Calculated properties

At the SevenNet-l3i5 (machine-learned potential) level, Mn3VCr3Ru [Pmmm] (remark: doubtful: the cell and its end members may not have kept one structure) shows a mixing enthalpy with respect to Pmmm V4Cr3Ru and Pmmm Mn4Cr3Ru of 16.25 meV/atom.

According to hybrid DFT (HSE06), the (100) surface of LiO3 [Imm2] (8.2 Å film) (remark: doubtful: it includes the strain energy of another functional's geometry) has a surface formation energy of 0.3 J/m^2.

According to PET-MAD-S 1.6 (machine-learned potential), P(As) (5-fold site) in LaAs5 [P2_1/m, monoclinic] (1 out of 30) has a substitution energy E_sub of 0.1 eV.

According to DFT (r2SCAN), Mo(Re) (site 2 of 3) in Cs4Re6Se13 [C2/c, monoclinic] (1 out of 12) has a substitution energy E_sub of -0.2 eV.

According to hybrid DFT (HSE06), the (100) surface of RbO4Br [Pnma] (14.1 Å film) has an ionization potential (IP) of 8.2 eV.

According to DFT (r2SCAN), YAlN2 [P4/mmm, tetragonal] has an electron effective mass of 0.13 mₑ.

According to DFT (r2SCAN), Mn(Ge) in chalcopyrite ZnGeAs2 (1 out of 8) has a net spin magnetic moment per cell of 3.064 Bohr magnetons and a maximum local spin moment of 3.764 Bohr magnetons.

According to r²SCAN+rVV10, a neutral Pd vacancy (site 2 of 5) in CrPd14Te [P4/mmm] (32-atom cell) (remark: doubtful) has a net spin magnetic moment per cell of 5.405 Bohr magnetons.

At the DFT (r2SCAN) level, KAuCdS2(010) surface [P2/c, monoclinic] (film 10.7 angstroms in thickness) shows an ionization potential (IP) of 5.2 eV.

At the DFT (r2SCAN) level, ZnGa4Al5 [P2/m, monoclinic] shows a lowest zone-center optical phonon frequency (negative if imaginary) of 32.07 cm-1.

According to vdW-DF3-opt1, Rh14CuAl [P4/mmm, tetragonal] has an electronic density of states near the Fermi level (within about 0.4 eV) of 1.308 states/eV per atom.

According to DFT (LDA), the (110) surface of Y3Ru2Au [P4/mmm] (9.6 Å film) has an electronic density of states near the Fermi level (within about 0.2 eV) of 0.808 states/eV per atom.

At the DFT (r2SCAN) level, neutral P(Ir) (4-fold site) in LaIr2GeP [P4/nmm, tetragonal] (pure-element reservoirs, 30-atom supercell) shows an E_form of 1.2 eV.

According to DD-PBE0, Ba2GeAs2 [P2_1/c, monoclinic] has a theoretical maximum gap around the Fermi energy of 0.897 eV and a theoretical energy of the lowest unoccupied state relative to the highest occupied state of 0.897 eV.

According to DFT (r2SCAN), the (100) surface of YZnNiGe2 [I-4m2] (8.0 Å film) has an electron work function of 4.1 eV.

At the DFT (r2SCAN) level, the (010) surface of BaAu2GeTe4 [I222] (11.9 Å film) shows an ionization potential (IP) of 5.4 eV.

According to DFT (r2SCAN), Nb3N [Pnma] has a formation energy of -0.7 eV atom⁻¹.

According to DFT (r2SCAN), neutral V(N) (4-fold site) in ZrGeSiN4 [I2_12_12_1, orthorhombic] (28-atom supercell) has a maximum change in position of a host atom of 0.371 angstrom.

At the PBEsol+SOC level, the (110) surface of GdPdBi [F-43m] (4.7 Å film) shows a maximum local spin moment of 6.717 Bohr magnetons and a maximum absolute m_orb over all atomic sites of 0.161 Bohr magnetons.

According to DFT (r2SCAN), the (11-20) surface of Sc2C [P-3m1] (11.5 Å film) has a surface formation energy of 1.7 J/m^2.

According to DFT (PBEsol), In(Ti) (6-fold site) in ε-TiO (1 out of 18) has an electronic density of states near the Fermi level (within about 0.4 eV) of 0.172 states/eV per atom.

At the TM level, In15PdSb16 [I-43m, cubic] shows a theoretical energy of the lowest unoccupied state relative to the highest occupied state of 0.000 eV.

According to MGGAC, the (110) surface of MgSc2Hf [P4/mmm] (11.3 Å film) has an electronic density of states near the Fermi level (within about 0.2 eV) of 1.060 states/eV per atom.

According to DFT (r2SCAN), La3Cu(110) surface [P4/mmm, tetragonal] (film 12.8 angstroms in thickness) has a surface formation energy of 0.7 J/m^2.